{"formula": "triclinic ordered BaAs0.5P2.5", "sg": "P1", "xc": "HSE", "calculated band gap [eV]": 1.11}
{"formula": "tetragonal rubidium ferrite", "sg": "P41212", "xc": "r²SCAN", "calculated density [g/cm³]": 4.20, "formation energy with respect to competing phases [meV atom⁻¹]": -118, "energy of cohesion [eV per atom]": 4.56}